Calculated properties

GGA-PBEsol predicts that the (11$\bar{2}$0) surface of Zr$_2$PbC MAX phase (5.1 Å thick film) has a surface formation energy of 1.99 J m-2.

BEEF-vdW gives Sr3NiAu (space group C2/m) (remark: doubtful: it includes the strain energy of another functional's geometry) an enthalpy of formation of -0.34 eV per atom.

r2SCAN-L gives monoclinic Ga$_{12}$Al$_2$CN$_{13}$ (space group C2) (remark: doubtful: the moment doesn't fit the electron count, so bands are partly filled on this k-mesh) a maximum site-projected spin moment of 0.224 μ_B.

r2SCAN meta-GGA gives monoclinic PtCuAl$_4$ (space group C2/m) a mean atomic volume of 16.5 Å³/atom.

HSE06 hybrid DFT gives the (110) surface of tetragonal Al$_2$SbBi (space group I$\bar{4}$2d) (17.7 Å thick film) an average nearest-neighbor distance of 2.684 Å, a film thickness measured between the outermost atomic centers of 16.12 Å and a minimum nearest-neighbour distance of 2.649 Å.

MACE-MPA-0 (machine-learned potential) predicts that tetragonal NbV$_4$Pt$_5$ (space group P4/mmm) has an enthalpy of formation of -0.57 eV per atom.

r2SCAN+D3(BJ) gives a neutral Ta vacancy in TaPt2S3Se3 (space group P3m1) (36-atom cell, from the pure elements) a formation energy of 3.49 eV.

GGA-PBEsol predicts that tetragonal La$_4$Ni$_4$Fe$_3$RuAl$_8$ (space group I$\bar{4}$2m) has a magnetic moment of 0.13 μB per atom.

GGA-PBEsol predicts that Ga2AlAs3 (space group C2) has a hole effective mass (harmonic mean over directions) of 0.126 m_e, a Hill-averaged shear modulus G$_H$ of 41.84 GPa, a Hill Young's modulus E$_H$ of 104.8 GPa, a Hill-averaged Poisson ratio of 0.252 and a H$_V$ (empirical estimate) of 6.318 GPa.

Experiment gives CoPS (pyrite-type derivative, tetragonal) a band gap of 0.4 eV (298 K). PBEsol+DMFT gives CoPS (space group Pmn21) a calculated E$_{gap}$ of 0.27 eV.

DFT-LDA gives a slab cut parallel to the (110) plane of Ru$_2$Co$_2$NiSi$_{10}$ (~9 Å thick, indexed on the ordered crystal's axes) an electron work function of 5.08 eV.

r2SCAN meta-GGA gives W substituting for Nb (site 5 of 7) in HfNb7C6Si2 (space group P3m1) (14.3% W) a mean density of states in a window of roughly ±0.4 eV centred on E$_F$ of 0.360 states/eV per atom.

r2SCAN meta-GGA gives hexagonal Zr$_3$Au$_3$Cu$_2$ (space group P$\bar{6}$2m) a mean density of states in a window of roughly ±0.4 eV centred on E$_F$ of 0.844 states/eV per atom.

r2SCAN+D3(BJ) gives In2Al2Te5S (space group Cm) an enthalpy of formation of -0.52 eV per atom.

DFT-LDA gives monoclinic Hf$_2$VS$_4$Se$_2$ (space group C2/m) a mean density of states in a window of roughly ±0.2 eV centred on E$_F$ of 0.514 states/eV per atom, a near-E$_F$ spin polarization of 88.60 % and a maximum site-projected spin moment of 1.035 μ_B.

r2SCAN meta-GGA gives triclinic In$_4$Ga$_2$B$_2$As$_7$N (space group P1) (closely spaced dopants) (remark: doubtful: the reference from which the result counts may be unsound) a pair association energy (negative favors association) of -0.080 eV.